bixbyite indium oxide, nearest-neighbor Ga$_\text{In}$–v$_\text{In}$ pair, charge 0, spin 1/2, on the In site with 6 O at a mean 2.19 Å and the In site with 6 O at a mean 2.19 Å, about C1 symmetry, nucleus: In with 6 O at 2.10 to 2.47 Å, 3.33 Å from the atom with the most spin by HSE06 hybrid DFT (remark: the isotropic part lacks core polarization) -> ¹¹⁵In isotropic hyperfine constant -30.5 MHz, anisotropic ¹¹⁵In hyperfine interaction constant b (A∥ = a + 2b) 0.69 MHz
IGZO (#10), nearest-neighbor v$_\text{In}$–H$_\text{i}$ pair, Ga and Zn ordered in rows, charge -1, spin 1/2, on the In site with 6 O at a mean 2.19 Å, about Cs symmetry, nucleus: In with 6 O at 2.12 to 2.27 Å, 3.99 Å from the atom with the most spin, mean of 2 alike by PBEsol on HSE06 geometries (remark: the isotropic part lacks core polarization) -> ¹¹⁵In isotropic hyperfine constant -12.9 MHz, anisotropic ¹¹⁵In hyperfine interaction constant b (A∥ = a + 2b) 0.16 MHz